Computed values

Within DD-r²SCANH, AgRbSiCl₆ [P312] is found to have a strong-absorption onset (α = 10 μm⁻¹) of 8.231 eV, an optical reflectivity at a wavelength of 589 nm of 5.196 %, a refractive index at 589 nm of 1.591, a k (589 nm) of 0.000, a refractive index at 193 nm of 1.747 and a k (193 nm) of 0.003.
InGeP [P3m1] (on the lattice of AlGeP) was studied in HSE06, where its strong-absorption onset (α = 10 μm⁻¹) equals 2.805 eV, its optical reflectivity at a wavelength of 589 nm equals 30.24 %, its refractive index at 589 nm equals 3.441, its k (589 nm) equals 0.080, its refractive index at 193 nm equals 2.067 and its k (193 nm) equals 3.093.
Within r²SCAN+D3(BJ), SiS₂ [I4/mcm] is found to have a strong-absorption onset (α = 10 μm⁻¹) of 4.596 eV, an optical reflectivity at a wavelength of 589 nm of 13.62 %, a refractive index at 589 nm of 2.170, a k (589 nm) of 0.000, a refractive index at 193 nm of 2.243 and a k (193 nm) of 1.480.
Within HSE06, the lutetium aluminum tantalum oxide LuAlTa₂O₈ [P2] is found to have a strong-absorption onset (α = 10 μm⁻¹) of 5.875 eV, an optical reflectivity at a wavelength of 589 nm of 13.26 %, a refractive index at 589 nm of 2.146, a k (589 nm) of 0.000, a refractive index at 193 nm of 3.158 and a k (193 nm) of 0.813.
Within LAK, Li₃AsO₄ [P4̄3n] (+1.5% biaxial strain in the (001) plane) is found to have a strong-absorption onset (α = 10 μm⁻¹) of 5.920 eV, an optical reflectivity at a wavelength of 589 nm of 6.667 %, a refractive index at 589 nm of 1.696, a k (589 nm) of 0.000, a refractive index at 193 nm of 2.039 and a k (193 nm) of 0.266.
the lithium bismuth niobium oxide LiBi₂NbO₆ [R3] (R3 order with 40% unlike pairs) was studied in r2SCAN (remark: doubtful: a label or description may not fit the structure that was computed), where its strong-absorption onset (α = 10 μm⁻¹) equals 3.191 eV, its optical reflectivity at a wavelength of 589 nm equals 19.36 %, its refractive index at 589 nm equals 2.571, its k (589 nm) equals 0.000, its refractive index at 193 nm equals 2.138 and its k (193 nm) equals 1.616.
SeO₂ [P4₂/mbc] (+4.5% shear strain between [110] and [001]) was studied in HSE06+D3(BJ), where its strong-absorption onset (α = 10 μm⁻¹) equals 5.452 eV, its optical reflectivity at a wavelength of 589 nm equals 11.35 %, its refractive index at 589 nm equals 2.016, its k (589 nm) equals 0.000, its refractive index at 193 nm equals 2.746 and its k (193 nm) equals 1.201. Experimentally, unstrained SeO2 (P42/mbc) has a refractive index of 1.76 (at 589 nm).
Ba₂OTe [P4/nmm] (-2% biaxial strain in the (001) plane) was studied in PBEsol, where its strong-absorption onset (α = 10 μm⁻¹) equals 2.763 eV, its optical reflectivity at a wavelength of 589 nm equals 22.40 %, its refractive index at 589 nm equals 2.781, its k (589 nm) equals 0.193, its refractive index at 193 nm equals 1.877 and its k (193 nm) equals 1.905.
LiBSe2 [I-42d] was studied in GW (G0W0@HSE06), where its strong-absorption onset (α = 10 μm⁻¹) equals 5.071 eV, its optical reflectivity at a wavelength of 589 nm equals 17.35 %, its refractive index at 589 nm equals 2.428, its k (589 nm) equals 0.000, its refractive index at 193 nm equals 3.067 and its k (193 nm) equals 1.574.
Within mBJ, Cd3HgS4 [Amm2] (-0.75% biaxial strain in the (010) plane) is found to have a strong-absorption onset (α = 10 μm⁻¹) of 3.152 eV, an optical reflectivity at a wavelength of 589 nm of 16.87 %, a refractive index at 589 nm of 2.394, a k (589 nm) of 0.026, a refractive index at 193 nm of 2.264 and a k (193 nm) of 1.102.
B₄BiAsSb₂ [Amm2] (-0.8% biaxial strain in the (001) plane) was studied in LAK, where its strong-absorption onset (α = 10 μm⁻¹) equals 2.970 eV, its optical reflectivity at a wavelength of 589 nm equals 31.26 %, its refractive index at 589 nm equals 3.536, its k (589 nm) equals 0.052, its refractive index at 193 nm equals 2.183 and its k (193 nm) equals 3.114.
Within mBJ, HfLiNaTeO₆ [R3] is found to have a strong-absorption onset (α = 10 μm⁻¹) of 5.915 eV, an optical reflectivity at a wavelength of 589 nm of 6.522 %, a refractive index at 589 nm of 1.686, a k (589 nm) of 0.000, a refractive index at 193 nm of 1.803 and a k (193 nm) of 0.469.